Calculated properties

rSCAN run on GeSb2Se2Te2 in R3m finished: hole mass (harmonic mean over directions) = 0.244 m_e
DFT-PBE run on Na12Au2CuAgO8 in Amm2 (remark: doubtful) finished: hole mass (harmonic mean over directions) = 9.033 m_e
DFT-PBEsol run on MgZn3F8 in Immm (remark: doubtful) finished: hole mass (harmonic mean over directions) = 1.944 m_e
DFT-r2SCAN run on BaSrHf2O6 in Cmcm (remark: doubtful) finished: hole mass (harmonic mean over directions) = 1.927 m_e
DFT (LDA) run on ScNbN2Br2 in Pmm2, sheet, 1 layer finished: hole mass (harmonic mean over directions) = 0.236 m_e
TASK run on HfSnSi2O8 in Immm finished: hole mass (harmonic mean over directions) = 1.808 m_e
SCAN run on BaSrZrTiO6 in F-43m (remark: doubtful) finished: hole mass (harmonic mean over directions) = 1.198 m_e
DFT-PBEsol run on Mg2Cd2Se3S in Cm finished: hole mass (harmonic mean over directions) = 0.421 m_e, shear modulus (Hill average) = 15.09 GPa, Young's modulus (Hill average) = 41.26 GPa, highest zone-centre vibration of the computed cell = 320.0 cm⁻¹, energy of mixing from MgCdS2 and MgCdSe2 in the P3m1 structure = 10.30 meV/atom, Poisson's ratio (Hill average) = 0.367
DFT-PBE run on Pd2Se2TeS in P21 (remark: doubtful: it relaxed to a cell whose proportions differ from the given one's by over 8%) finished: hole mass (harmonic mean over directions) = 0.985 m_e
DFT-r2SCAN run on Mg2Zn2SiGeS8 in C2/m (remark: doubtful: the gap is so narrow that the bands may be inverted) finished: hole mass (harmonic mean over directions) = 1.106 m_e
SCAN run on InB2AlP4 in Amm2 finished: hole mass (harmonic mean over directions) = 0.305 m_e
DFT-PBE run on NaScZn4N4 in P2/m finished: hole mass (harmonic mean over directions) = 0.341 m_e
PBE+D3(BJ) run on Mo3S4Se2 in Cm finished: hole mass (harmonic mean over directions) = 0.754 m_e
DFT-PBEsol run on CsKTl2O2 in P-1 finished: hole mass (harmonic mean over directions) = 1.509 m_e, shear modulus (Hill average) = 10.69 GPa, Young's modulus (Hill average) = 27.15 GPa, highest zone-centre vibration of the computed cell = 357.1 cm⁻¹, energy of mixing from KTlO and CsTlO in the C2/m structure = 11.33 meV/atom, Poisson's ratio (Hill average) = 0.270
DFT-PBEsol run on ScAl2BiO6 in R3 finished: hole mass (harmonic mean over directions) = 1.499 m_e, shear modulus (Hill average) = 96.23 GPa, Young's modulus (Hill average) = 242.5 GPa, elastic constant C11 = 349.6 GPa, elastic constant C12 = 147.6 GPa, elastic constant C13 = 81.15 GPa
DFT-PBEsol run on sulvanite-type copper tantalum sulfide in P-43m finished: hole mass (harmonic mean over directions) = 0.762 m_e
DFT-PBEsol run on SnSiO4 in P21/c finished: hole mass (harmonic mean over directions) = 1.411 m_e, highest zone-centre vibration of the computed cell = 819.2 cm⁻¹
DFT-PBE run on NaLiPNbS6 in R3 finished: hole mass (harmonic mean over directions) = 1.339 m_e
DFT-PBEsol run on Al8P4Sb3As in R3m finished: hole mass (harmonic mean over directions) = 0.233 m_e, energy of mixing from Al2PAs and Al2PSb in the R3m structure = 8.111 meV/atom
DFT-PBEsol run on HfZrGeSiO8 in I-4 (remark: doubtful) finished: hole mass (harmonic mean over directions) = 1.458 m_e
DFT (LDA) run on Sb4Se3Te3 in P2/m, sheet, 2 layers (remark: doubtful: the gap is so narrow that the bands may be inverted) finished: hole mass (harmonic mean over directions) = 0.190 m_e
DFT-PBEsol run on W2MoO9 in P-3m1 (remark: doubtful: the gap is so narrow that the bands may be inverted) finished: hole mass (harmonic mean over directions) = 1.682 m_e
r²SCAN+D3(BJ) run on alpha-platinum dioxide in P-3m1, sheet, 2 layers (remark: doubtful) finished: hole mass (harmonic mean over directions) = 2.164 m_e
PBE+D3(BJ) run on antimony selenoiodide in Pnma (remark: doubtful) finished: hole mass (harmonic mean over directions) = 0.647 m_e
AM05 run on Rb2N2O3Se2S in Pm (remark: doubtful) finished: hole mass (harmonic mean over directions) = 2.552 m_e
DFT-PBEsol run on Li9PN2 in R-3m finished: hole mass (harmonic mean over directions) = 1.104 m_e, shear modulus (Hill average) = 22.17 GPa, Young's modulus (Hill average) = 56.61 GPa, highest zone-centre vibration of the computed cell = 716.1 cm⁻¹, Poisson's ratio (Hill average) = 0.277, longitudinal speed of sound in a polycrystal = 7.588 km/s
LAK run on Cu4OS in P-43m finished: hole mass (harmonic mean over directions) = 0.457 m_e
DFT-PBE run on AlSiGeTaO8 in I-4m2 (remark: doubtful) finished: hole mass (harmonic mean over directions) = 1.439 m_e
PBE+D3(BJ) run on Hf4S3Se5 in Cm finished: hole mass (harmonic mean over directions) = 0.314 m_e
DFT-PBEsol run on In2Sc3AlN6 in Cm finished: hole mass (harmonic mean over directions) = 0.726 m_e
RPBE run on Sn2GeSiO8 in C2/m finished: hole mass (harmonic mean over directions) = 1.491 m_e
DFT-r2SCAN run on CsRbAl2As2O7 in Imm2 (remark: doubtful) finished: hole mass (harmonic mean over directions) = 3.080 m_e